First-principles data

the reaction Cu(hfac)2* → Cu(CF3C(O)CC(CF3)O)(hfac)* + H* on Al-terminated θ-CuAl2(001) precovered with 3.8 C2H5 per nm², 1.83 nm² cell, hfac: hexafluoroacetylacetonate
functional: rev-vdW-DF2
remark: this method missed its lab check on clean surfaces' barriers; the surface itself rearranges; the barrier may be too high, as the path starts above the reactants' lowest state; the layer rearranges into a higher form than its reference, and a lower one may exist
intrinsic activation energy of the surface step, from the adsorbed reactant: 2.28 eV

C2H4_ads → CH2CH_ads + H_ads on silicon-terminated TaSi2(10-12)
functional: rev-vdW-DF2
remark: this method missed its lab check
intrinsic activation energy of the surface step, from the adsorbed reactant: 0.71 eV
ETS relative to the gas-phase reactant: -0.35 eV

the reaction H2O* → OH* + H* on Si-terminated PtSi(011) (axes b < a < c)
functional: optB88-vdW//rev-vdW-DF2
remark: the same calculation in rev-vdW-DF2 missed its lab check
intrinsic activation energy of the surface step, from the adsorbed reactant: 0.32 eV
ETS relative to the gas-phase reactant: -0.19 eV

COOH* → CO2* + H* on Ni/Si-terminated NiSi(111)
functional: optB88-vdW//rev-vdW-DF2
remark: the same calculation in rev-vdW-DF2 missed its lab check
intrinsic activation energy of the surface step, from the adsorbed reactant: 0.70 eV

fragmentation of surface-bound Mo(CH3C(CH2)(CH3)N) into adsorbed atomic molybdenum and adsorbed CH3C(CH2)(CH3)N on the silicon-terminated Mo5Si3(110) facet
functional: RPBE//rev-vdW-DF2
intrinsic activation energy of the surface step, from the adsorbed reactant: 0.96 eV

decomposition of adsorbed SiH2N(C(CH3)(NCH3))(CH3) to adsorbed N,N'-dimethylacetamidinate and adsorbed SiH2 over Si-terminated NiSi2(111), Me-amd: N,N'-dimethylacetamidinate
functional: rev-vdW-DF2
remark: this method missed its lab check
intrinsic activation energy of the surface step, from the adsorbed reactant: 0.69 eV

the reaction SiH3SiH* → SiH3* + SiH* on Si-terminated TiSi(210) (axes b < c < a)
functional: r2SCAN+rVV10//rev-vdW-DF2
remark: the same calculation in rev-vdW-DF2 missed its lab check
intrinsic activation energy of the surface step, from the adsorbed reactant: 0.46 eV

CCCC(a) → 2 C2(a) over Mo(110)
functional: rev-vdW-DF2
remark: this method missed its lab check
intrinsic activation energy of the surface step, from the adsorbed reactant: 0.56 eV

dissociation of adsorbed CH3C(O)CC(CH3)O into adsorbed CH3C(C)O and adsorbed CH3CO on the Ru/Si-terminated (110) surface of CsCl-type RuSi
functional: RPBE//rev-vdW-DF2
intrinsic activation energy of the surface step, from the adsorbed reactant: 1.55 eV

surface reaction MoO(NH)(OH)(ads) → MoO2(NH)(ads) + H(ads) on the Mo/N-terminated (001) plane of β-Mo2N
functional: RPBE//rev-vdW-DF2
remark: the program warned about an electronic state
intrinsic activation energy of the surface step, from the adsorbed reactant: 0.83 eV

conversion of surface-bound CH3NC(CH3)(O)NCH3 to Me-amd and atomic oxygen adsorbates on copper (111), Me-amd: N,N'-dimethylacetamidinate
functional: RPBE//rev-vdW-DF2
intrinsic activation energy of the surface step, from the adsorbed reactant: 0.26 eV

splitting of an adsorbed C2H6 molecule into 2 CH3 adspecies on Al/Ni-terminated NiAl(110)
functional: RPBE//rev-vdW-DF2
remark: the surface itself rearranges; the reactant is unbound in this method, so this means little
intrinsic activation energy of the surface step, from the adsorbed reactant: 3.08 eV

Cl–H bond cleavage in adsorbed HCl, leaving Cl* and H*, on Al3Ti(110) with Al termination
functional: rev-vdW-DF2
remark: this method missed its lab check
intrinsic activation energy of the surface step, from the adsorbed reactant: 0.16 eV
ETS relative to the gas-phase reactant: -0.09 eV

reaction Ru(EtCp)2* → Ru(cyclo[C(CHCH3)CHCHCHCH])(EtCp)* + H* on Ru(0001) precovered with 10.1 H per nm², simulation cell of 1.59 nm² in the surface plane
functional: r2SCAN+rVV10//rev-vdW-DF2
remark: the same calculation in rev-vdW-DF2 missed its lab check on clean surfaces' barriers; the search may have missed a lower arrangement of the layer
intrinsic activation energy of the surface step, from the adsorbed reactant: 0.47 eV
coverage-induced shift of the transition-state energy from its clean-surface value, both relative to the gas phase: 0.32 eV

reaction Ti(CH3CH(CH3)O)4* → Ti(CH3CH(CH3)O)3(CH3C(CH3)O)* + H* on Si-terminated C49-TiSi2(021) (axes a < c < b)
functional: optB88-vdW//rev-vdW-DF2
remark: the same calculation in rev-vdW-DF2 missed its lab check
intrinsic activation energy of the surface step, from the adsorbed reactant: 1.29 eV
ETS relative to the gas-phase reactant: -0.74 eV

elementary step Ir(CH2CHCH2)2* + * → Ir(CH2CHCH2)(CH2CHCH)* + H* on Ir(111)
functional: rev-vdW-DF2
remark: this method missed its lab check; the barrier may be far too high, as the path may not begin at the reactant's lowest pose
intrinsic activation energy of the surface step, from the adsorbed reactant: 0.65 eV